Calculated properties

Task: estimate the DFT (PBE) result for a neutral N vacancy (next to 2 Hf, 1 Nb and 3 Ti) in HfTi2Nb2N5 [C2/m] (30-atom cell, from the pure elements) (remark: doubtful: it includes the strain energy of another functional's geometry).
Answer: E_f 2.81 eV